First-principles data

(101) face of alpha-cristobalite SiO2 carrying 4.9 hydroxyls per square nanometre as single silanols, O atom (in CHMnO2; bonded to C; accepting an H bond from O) of the adsorbed product of the step O-Mn(EtCp)* + HCOOH → O-Mn(O2CH)* + EtCpH (earlier: Mn(EtCp)2 binds at O-H and loses EtCp as EtCpH), coverage = 0.61/nm2; r2SCAN on r2SCAN+rVV10 geometries (remark: the product may have lower forms); Bader effective charge of oxygen in the ground state: -1.22 e; Bader atomic charge q(O) in the core-hole final state, hole charge counted: -0.69 e; Bader electrons gained by the adsorbate upon core-hole creation (overestimates the charge transfer): 0.18
bare TiN(100), O atom (in CO; bonded to C) of the adsorbed product of the step CCTBA → CO* + C11H10Co2O5* (CCTBA dissociates at its Co-C bond), coverage 0.86 per nm²; r2SCAN on r2SCAN+rVV10 geometries (remark: the product may have lower forms); Bader effective charge of oxygen in the ground state: -1.12 e; Bader atomic charge q(O) in the core-hole final state, hole charge counted: -0.73 e; Bader electrons gained by the adsorbate upon core-hole creation (overestimates the charge transfer): 1.05
hexagonal La2O3 (P-3m1), Sr on La's site next to Y on La's site, charge -1, atom: O with 1 Y at 2.22 Å, 2 La at 2.33 to 2.42 Å and 1 Sr at 2.45 Å, 2.2 Å from the defect; r2SCAN; ground-state partial charge on oxygen from Bader analysis: -1.40 e; O Bader charge variation ΔQ with respect to the perfect lattice: -0.04 e
β-gallium sesquioxide, In-Ti pair (In_Ga–Ti_Ga), charge +1, on the Ga site with 6 O at 1.94 to 2.07 Å, atom: O with 1 Ga at 1.87 Å, 1 Ti at 1.87 Å and 1 In at 2.16 Å, 1.9 Å from the defect; r2SCAN; ground-state partial charge on oxygen from Bader analysis: -1.23 e; O Bader charge variation ΔQ with respect to the perfect lattice: 0.07 e
monoclinic hafnium(IV) oxide, Nb-Sc pair (Nb_Hf–Sc_Hf), q = 0; r2SCAN; Bader partial charge q on one oxygen atom lying 4.1 Å from the defect center: -1.34 e
hafnon (hafnium(IV) silicate), B-vacancy pair (B_Si–V_O), q = +1; r2SCAN; Bader partial charge q on one oxygen atom lying 5.1 Å from the defect center: -1.44 e
Ge(100)-(2×1) with every dimer capped by one OH and one H, the OH groups aligned on one side of the row, O atom (in C5H2F6O2; bonded to C, and to Ge of the surface; accepting an H bond from O) of reacted hexafluoroacetylacetone (enol) (turned into C5H3F6O3 (with OH from the slab, on Ge)), coverage = 0.78/nm2; r2SCAN on r2SCAN+rVV10 geometries (remark: other products may be lower); Bader effective charge of oxygen in the ground state: -1.19 e; Bader atomic charge q(O) in the core-hole final state, hole charge counted: -0.73 e; Bader electrons gained by the adsorbate upon core-hole creation (overestimates the charge transfer): 0.34
α-Al2O3 (R-3c), F on O's site next to Y on Al's site, charge +1; r2SCAN; Bader partial charge q on one oxygen atom lying 2.1 Å from the defect center: -1.60 e; average Bader charge of 3 O atoms 2.2 Å from the defect center: -1.61 e; Bader partial charge q on one aluminum atom lying 2.3 Å from the defect center: 2.51 e; Bader partial charge q on one aluminum atom lying 2.4 Å from the defect center: 2.51 e; Bader partial charge q on one oxygen atom lying 2.7 Å from the defect center: -1.67 e; Bader partial charge q on one aluminum atom lying 2.8 Å from the defect center: 2.51 e
bare (111) surface of cubic bixbyite In2O3, surface O atom (bonded to N of the adsorbate; 1.7 Å above the adsorbate-free surface's top heavy atom) beside reacted NF3 (split into NO (with O from the slab, on O) and 3 × F (on In)), coverage = 0.56/nm2; r2SCAN on r2SCAN+rVV10 geometries (remark: other products may be lower); Bader effective charge of oxygen in the ground state: -0.52 e
ordered Hf0.5Zr0.5O2 (Pc), Ta-vacancy pair (Ta_Hf–V_O), polar o-phase, (001) planes stacked Hf/Zr/Hf/Zr, q = -3, O site with 2 × d(Zr–O) of 2.04–2.16 Å and 1 × d(Hf–O) of 2.13 Å; r2SCAN; Bader partial charge q on one oxygen atom lying 5.3 Å from the defect center: -1.35 e
monoclinic zirconium(IV) oxide (P21/c), F-Sr pair (F_O–Sr_Zr), O site (3 × Zr, 2.05–2.16 Å), q = -1; r2SCAN; Bader partial charge q on one oxygen atom lying 3.3 Å from the defect center: -1.36 e; Bader partial charge q on one oxygen atom lying 3.4 Å from the defect center: -1.36 e; average Bader charge of 2 O atoms 3.5 Å from the defect center: -1.33 e; q_Bader(O) for one atom 3.6 Å from the defect center (lower of 2 distinct values at this distance): -1.36 e; Bader charge of one O atom 3.6 Å from the defect center (higher value of the 2 types at that distance): -1.30 e; Bader partial charge q on one zirconium atom lying 4.1 Å from the defect center: 2.64 e
bare InP(110), O atom (bonded to P of the surface; accepting an H bond from O) of reacted H2O2 (split into O (on P) and H2O (on In)), coverage 0.68 per nm²; r2SCAN on r2SCAN+rVV10 geometries (remark: other products may be lower); Bader effective charge of oxygen in the ground state: -1.43 e; Bader atomic charge q(O) in the core-hole final state, hole charge counted: -0.85 e; Bader electrons gained by the adsorbate upon core-hole creation (overestimates the charge transfer): 0.40
ZrSiO4 (I41/amd), Y on Zr's site next to interstitial H, charge 0; r2SCAN; average Bader charge of 3 O atoms 3.0 Å from the defect center: -1.50 e; average Bader charge of 2 O atoms 3.2 Å from the defect center: -1.50 e; Bader partial charge q on one oxygen atom lying 3.3 Å from the defect center: -1.50 e; Bader partial charge q on one oxygen atom lying 3.6 Å from the defect center: -1.49 e; Bader partial charge q on one oxygen atom lying 3.7 Å from the defect center: -1.50 e
rhombohedral lanthanum aluminium oxide (R-3c), Mg-Si pair (Mg_Al–Si_Al), q = 0; r2SCAN; Bader partial charge q on one oxygen atom lying 3.7 Å from the defect center: -1.57 e; Bader partial charge q on one oxygen atom lying 3.9 Å from the defect center: -1.51 e; Bader partial charge q on one lanthanum atom lying 4.6 Å from the defect center: 2.15 e
hydroxylated (001) surface of anatase TiO2 with 4.7 terminal OH groups per nm², surface O atom (bonded to 2 Ti, and to Hf of the adsorbate; 1.1 Å below the adsorbate-free surface's top heavy atom) beside intact adsorbed HfCl4, coverage = 0.78/nm2; r2SCAN on r2SCAN+rVV10 geometries (remark: the real surface's full reconstruction is left out); Bader effective charge of oxygen in the ground state: -1.20 e; Bader atomic charge q(O) in the core-hole final state, hole charge counted: -0.77 e
pristine MgO (100) facet, surface O atom (bonded to 4 Mg, and to W of the adsorbate; 0.5 Å above the adsorbate-free surface's top heavy atom) beside intact adsorbed W(NtBu)2(NMe2)2, coverage = 0.57/nm2; r2SCAN on r2SCAN+rVV10 geometries; Bader effective charge of oxygen in the ground state: -1.54 e; Bader atomic charge q(O) in the core-hole final state, hole charge counted: -0.92 e
bixbyite yttrium sesquioxide, F-Hf pair (F_O–Hf_Y), Y site (6 × O, 2.25–2.33 Å), q = 0; r2SCAN; Bader partial charge q on one oxygen atom lying 3.6 Å from the defect center: -1.45 e; Bader partial charge q on one yttrium atom lying 3.7 Å from the defect center: 2.23 e; Bader partial charge q on one oxygen atom lying 3.7 Å from the defect center: -1.45 e; Bader partial charge q on one oxygen atom lying 3.8 Å from the defect center: -1.45 e; Bader partial charge q on one oxygen atom lying 4.1 Å from the defect center: -1.44 e; Bader partial charge q on one yttrium atom lying 4.5 Å from the defect center: 2.23 e
clean (001) face of TiSi2 in the C54 structure, O atom (in CH3O; bonded to C, and to Ti of the surface) of reacted SiMe3(OMe) (split into C3H9Si (on Si and Ti) and CH3O (on Ti)), coverage = 0.64/nm2; r2SCAN on r2SCAN+rVV10 geometries (remark: the thin slab distorts; the surface is metastable, as it has a lower form; other products may be lower); Bader effective charge of oxygen in the ground state: -1.18 e; Bader atomic charge q(O) in the core-hole final state, hole charge counted: -0.73 e; Bader electrons gained by the adsorbate upon core-hole creation (overestimates the charge transfer): 0.49
pristine Co(0001), O atom (bonded to 3 Co of the surface; one of 2 alike) of the adsorbed product of the step O2 → O* + O* (O2 dissociates at its O-O bond), coverage = 1.19/nm2; r2SCAN on r2SCAN+rVV10 geometries (remark: the product may have lower forms); Bader effective charge of oxygen in the ground state: -0.95 e; Bader atomic charge q(O) in the core-hole final state, hole charge counted: -0.70 e; local spin magnetic moment on O in the ground state: 0.23 Bohr magnetons; O atomic spin moment (core-hole state): 0.10 Bohr magnetons; Bader electrons gained by the adsorbate upon core-hole creation (overestimates the charge transfer): 0.77
adsorbate-free wurtzite-type ZnO(10-10), surface O atom (bonded to Zn, and to W of the adsorbate; 2.0 Å above the adsorbate-free surface's top heavy atom) beside the adsorbed product of the step WF5* → WF4* + F* (earlier: WF6 dissociates at its bond to F), coverage = 0.75/nm2; r2SCAN on r2SCAN+rVV10 geometries (remark: the product may have lower forms); Bader effective charge of oxygen in the ground state: -0.98 e
a-Ta2O5 with OH coverage of 4.7 nm⁻², surface O atom (bonded to Ta, and to Ta of the adsorbate; 0.4 Å below the adsorbate-free surface's top heavy atom) beside the adsorbed product of the step O-Ta(NtBu)(NEt2)2* + H2O → O-Ta(NtBu)(NEt2)(OH)* + HNEt2 (earlier: Ta(NtBu)(NEt2)3 binds at O-H and loses NEt2 as HNEt2), coverage = 0.79/nm2; r2SCAN on r2SCAN+rVV10 geometries (remark: one small patch, and a learned potential made the glass; the surface is metastable, as it has a lower form; the product may have lower forms); Bader effective charge of oxygen in the ground state: -1.18 e; Bader atomic charge q(O) in the core-hole final state, hole charge counted: -0.71 e
Pt(111), with a quarter layer of O in fcc hollows (2×2), surface O atom (bonded to H and Pt; 0.9 Å above the adsorbate-free surface's top heavy atom) beside the adsorbed product of the step Ru(dmbd)(CO)3 → C9H9O3Ru* + H* (Ru(dmbd)(CO)3 dissociates at a C-H bond of one of the diene's methyls; dmbd = 2,3-dimethylbutadiene), coverage 0.94 per nm²; r2SCAN on r2SCAN+rVV10 geometries (remark: the program warned about the relaxation's electronic state; the product may have lower forms); Bader effective charge of oxygen in the ground state: -1.01 e; Bader atomic charge q(O) in the core-hole final state, hole charge counted: -0.77 e
one oxygen atom introduced into the amorphous TaB2 structure, in one cell, at the most stable site, with nearby atoms B 1.43, Ta 2.07, Ta 2.12, Ta 2.31 Å away; r2SCAN (remark: a learned potential made the glass); atoms-in-molecules (AIM) net charge on the O atom: -1.49 e; approximate partial atomic volume of oxygen: 8.7 Å³; largest displacement of any host atom (here B): 1.36 angstrom
pristine Ta(110), O atom (bonded to H and C, and to 2 Ta of the surface) of intact adsorbed hexafluoroacetylacetone (enol), coverage = 0.81/nm2; r2SCAN on r2SCAN+rVV10 geometries; Bader effective charge of oxygen in the ground state: -1.23 e; Bader atomic charge q(O) in the core-hole final state, hole charge counted: -0.82 e; Bader electrons gained by the adsorbate upon core-hole creation (overestimates the charge transfer): 0.60
amorphous Al2O3 between TaN(001) electrodes, O atom (bonded to 4 Al at 1.78 to 2.16 Å; 5.2 Å into the amorphous Al2O3 from the electrode's outer plane) in a stack; r2SCAN (remark: one small model of the interface; the stack has a lower, rebuilt form); Bader atomic charge Q_B(O) in the electronic ground state: -1.74 e; number of screening electrons drawn onto the core-hole atom in states within roughly 1 eV of the Fermi energy: 0.00
pristine Ir(111), O atom (in O3Ru; bonded to Ru) of the adsorbed product of the step RuO4 → RuO3* + O*, coverage = 0.98/nm2; r2SCAN on r2SCAN+rVV10 geometries (remark: the product may have lower forms); Bader effective charge of oxygen in the ground state: -0.60 e; Bader atomic charge q(O) in the core-hole final state, hole charge counted: -0.50 e; Bader electrons gained by the adsorbate upon core-hole creation (overestimates the charge transfer): 0.93
Mo(110)/monoclinic HfO2(010)/Mo(110) with an excess of 5.6 O atoms nm⁻², O atom (bonded to 1 Hf at 1.97 Å and 2 Mo at 2.00 to 2.08 Å; 4.1 Å from the defect's centre; 1.2 Å outside the electrode's outer plane) at Al on Hf's site (3.3 Å into the monoclinic HfO2(010) from the electrode's outer plane) in a stack; r2SCAN (remark: one small model of the interface; atoms move off their sites); Bader atomic charge Q_B(O) in the electronic ground state: -1.26 e
one oxygen atom introduced into the amorphous Ru70Ta30 structure, in one cell, at the most stable site, with nearby atoms Ta 2.02, Ta 2.07, Ta 2.09, Ru 2.27 Å away; r2SCAN (remark: a most stable site has a host atom moved to another place, and a lower one may have been missed; a learned potential made the glass); atoms-in-molecules (AIM) net charge on the O atom: -1.23 e; approximate partial atomic volume of oxygen: 6.2 Å³; largest displacement of any host atom (here Ru): 3.18 angstrom
pristine GaN (10-10) facet, O atom (in C6O5W; bonded to C; 5.1 Å above the adsorbate-free surface's top heavy atom; one of 2 alike) of reacted W(CO)6 (split into C6O5W (on Ga and N) and O (on Ga)), coverage = 1.01/nm2; r2SCAN on r2SCAN+rVV10 geometries (remark: other products may be lower); Bader effective charge of oxygen in the ground state: -1.13 e; Bader atomic charge q(O) in the core-hole final state, hole charge counted: -0.68 e; Bader electrons gained by the adsorbate upon core-hole creation (overestimates the charge transfer): 0.35; highest minus lowest initial-state O 1s core-level shift (CLS) among like atoms: 0.25 eV
monoclinic HfO2(010) between TiN(001) electrodes with 7.5 more O per nm², O atom (bonded to 2 Ti at 1.92 to 1.94 Å and 1 Hf at 2.10 Å; bonded to the added Ti; 2.0 Å into the monoclinic HfO2(010) from the electrode's outer plane) at Ti on Hf's site (2.9 Å into the monoclinic HfO2(010) from the electrode's outer plane) in a stack; r2SCAN (remark: one small model of the interface); Bader atomic charge Q_B(O) in the electronic ground state: -1.19 e; number of screening electrons drawn onto the core-hole atom in states within roughly 1 eV of the Fermi energy: -0.01
Mo(110)-(2×1) with 0.5 ML of O in threefold hollow sites, surface O atom (bonded to 3 Mo, and to Mo of the adsorbate; 0.1 Å above the adsorbate-free surface's top heavy atom) beside intact adsorbed MoOCl4, coverage = 0.89/nm2; r2SCAN on r2SCAN+rVV10 geometries (remark: partly dissociated, with a bond stretched by over 18%; at best metastable, as a reacted form is lower); Bader effective charge of oxygen in the ground state: -1.14 e; Bader atomic charge q(O) in the core-hole final state, hole charge counted: -0.78 e
h-boron nitride, Al-O pair (Al_B–O_N), at the measured lattice, charge -1, atom: O with 2 B at 1.43 Å and 1 Al at 1.91 Å, part of the defect; r2SCAN; ground-state partial charge on oxygen from Bader analysis: -1.68 e